First-principles data

## monoclinic Pb4SSeTe2 (space group P2/m, no. 10), [100], [010] shear strain component = +3.6%
HSE03 results
computed smallest direct gap: 0.755 eV